Computed values

Compound  Case  Functional  Remark  Result
(101) surface of α-cristobalite SiO2 with a surface NH2 density of 4.9 nm⁻²  reaction N-H* + AlMe2(OiPr) → N-AlMe(OiPr)* + CH4 (first ligand exchange), 1.63 nm² supercell  HSE06-D3(BJ)//r2SCAN+rVV10  not checked against measurements; the surface is metastable, as it has a lower form  adsorption energy before reaction (negative if bound) -1.70 eV; reaction energy (from the separated reactants to the separated products) -2.28 eV; reaction energy (from the separated reactants to the separated products, at the best site found) -2.38 eV; reaction energy (from the separated reactants to the adsorbed products, before desorption) -2.45 eV; desorption energy of the gaseous product 0.17 eV
Si(100)-(2×1):F with one F on each dimer atom  etch step (*Ge)2(*SiF)SiF + HF(g) → (*Ge)2SiF2 + *SiHF (HF breaking the Si-Si dimer bond; Ge in place of two of the site's Si neighbours), 1.18 nm² supercell  ωB97M-V//r2SCAN+rVV10  not checked against measurements  adsorption energy before reaction (negative if bound) -0.32 eV; reaction energy (from the separated reactants to the product) -1.74 eV